Within RPBE ΔSCF on r2SCAN+rVV10 geometries, a surface Cu atom (bonded to 9 Cu, and to Ge of the adsorbate; level with the adsorbate-free surface's top heavy atom) beside reacted GeF4 (split into F3Ge (on Cu) and F (on Cu)) on clean Cu(111) (areal coverage of 1.14 per square nanometer) (remark: its lab check passed, but had no case like this; other products may be lower) is found to have a core-level Cu 2p3/2 binding energy (from the Fermi level, calibrated to one measured line) of 933.10 eV and a core-level Cu 2p3/2 binding-energy shift (relative to the substrate's own line) of 0.29 eV.